Si(100)-(2×1):Br with one Br on each dimer atom, etch step (*Si)2(*SiBr)SiBr + H(g) → (*Si)(*SiBr)SiHBr + *Si• (H• breaking the Si-Si back bond), in-plane supercell area: 1.18 nm2 | r2SCAN+rVV10 (remark: not checked against measurements) | energy of adsorption before the reaction step (negative if bound): -0.09 eV | product energy with respect to the separated reactants: -0.80 eV
O adsorbed at 3.1 per nm² on Ge(100)-(2×1) with one H terminating each dimer atom, removal of one surface atom as GeO(g), in-plane supercell area: 1.28 nm2 | r2SCAN+rVV10 (remark: not checked against measurements; a rebuilt layer, which a real surface needn't reach; an upper bound) | removal energy at the easiest site found, with any ligands taken from the surface: 4.02 eV
amorphous ternary oxide containing indium and gallium in a mole ratio of 1 to 2, O atom (of a hydroxyl; neighbours Ga at 1.90 Å (which has 3 O), Ga at 1.94 Å (5 O); H at 0.973 Å; 0.97 Å from the defect) at interstitial H (charge -1; as a hydroxyl; nearest metals Ga at 2.5 Å, Ga at 2.6 Å, In at 2.8 Å, In at 3.0 Å and In at 3.1 Å) | r2SCAN ΔSCF (remark: a learned potential made the glass; metals trap two of the electrons, and in HSE06 such forms are almost never as stable as charge +1; includes a lasting rearrangement of the glass; without the cell's charged background, about 0.2 eV higher per unit of positive charge) | oxygen 1s core-level binding energy minus its mean value in the film without defects: 1.18 eV
hydroxylated w-ZnO(0001) with a bridging OH coverage of 5.6 nm⁻², C atom (in C4H13N2OSn; bonded to 3 H and N; one of 4 alike) of the adsorbed product of the step O-Sn(NMe2)3* + H2O → O-Sn(NMe2)2(OH)* + HNMe2 (earlier: Sn(NMe2)4 binds at O-H and loses NMe2 as HNMe2), adsorbed at a surface density of 0.92 × 10¹⁴ per cm² | r2SCAN on r2SCAN+rVV10 geometries (remark: the slab has an unscreened polarization field; the product may have lower forms) | net Bader charge of the carbon atom in the ground state: 0.41 e | final-state partial charge on C from Bader analysis, including the charge of the core hole: -0.75 e | adsorbate's uptake of Bader electrons in response to core ionisation (overstates the charge transfer): 0.19 | highest minus lowest initial-state C 1s core-level shift (CLS) among like atoms: 0.33 eV
Ga2O3 with an amorphous structure, Ga atom (bonded to 5 O and 1 H; to 5 O without the defect; 2.05 Å from the defect) at interstitial H (charge -1; as H on metal; nearest metals Ga at 1.6 Å, Ga at 2.0 Å, Ga at 3.1 Å, Ga at 3.6 Å and Ga at 3.6 Å) | LAK on r2SCAN geometries (remark: such values missed their lab check; a learned potential made the glass; usually not the lowest form at this charge) | C_Q(⁷¹Ga): -12.6 MHz
amorphous indium gallium zinc oxide with an atomic ratio of In:Ga:Zn = 1:1:2, O atom (bonded to 2 Ga and 2 Zn; to 1 In, 1 Ga and 2 Zn without the defect; 2.94 Å from the defect) at interstitial H (charge -1; as a hydroxyl; nearest metals Zn at 2.4 Å, In at 2.6 Å, In at 2.7 Å, Ga at 2.9 Å and Zn at 2.9 Å) | HSE06 on r2SCAN geometries (remark: such values missed their lab check; a learned potential made the glass; it may ionize in a larger cell; metals trap two of the electrons, and in HSE06 such forms are almost never as stable as charge +1; includes a lasting rearrangement of the glass) | ¹⁷O quadrupolar coupling constant C_Q: 2.53 MHz
HfZrO4 (Pc), W on Hf's site next to a vacancy of Hf, polar orthorhombic phase, Hf and Zr in alternate (001) planes, charge -1, spin 1/2, about C1 symmetry, nucleus: Zr with 7 O at 2.03 to 2.30 Å, 4.17 Å from the atom with the most spin | hybrid DFT (HSE06) (remark: this charge is never the stable one; the isotropic part is numerically unsure by about 3 MHz; the isotropic part lacks core polarization) | A(⁹¹Zr) principal value (smallest in magnitude): -12.1 MHz | ⁹¹Zr principal hyperfine coupling constant of intermediate magnitude: -12.3 MHz | zirconium-91 principal hyperfine coupling (largest in magnitude): -20.6 MHz
amorphous indium gallium zinc oxide with an atomic ratio of In:Ga:Zn = 10:1:1, H atom (neighbours Zn at 1.85 Å (which has 5 O), Ga at 1.97 Å (4 O), In at 2.08 Å (5 O); nearest O at 2.44 and 2.48 Å) at interstitial H (charge -1; as H on metal; nearest metals Zn at 1.9 Å, Ga at 2.0 Å, In at 2.1 Å, In at 3.1 Å and In at 3.1 Å) | HSE06 on r2SCAN geometries (remark: such values missed their lab check, which had only other elements; a learned potential made the glass; usually not the lowest form at this charge; the sign means little, as η is near 1) | C_Q(²H): -0.022 MHz | EFG asymmetry parameter η: 0.92